First-principles data

PBE+D3(BJ) run on In6Te2Se3S in Cm, under biaxial strain of -1.5% in the (010) plane finished: volume = 30.3 Å³ per atom
DFT-PBEsol run on Ga4P3Sb in Amm2 finished: volume = 22.5 Å³ per atom
PBE+D3(BJ) run on HfTiCl6 in P312, at 3 GPa finished: volume = 21.3 Å³ per atom
DFT-PBE run on SnC3 in P-4m2 finished: volume = 10.4 Å³ per atom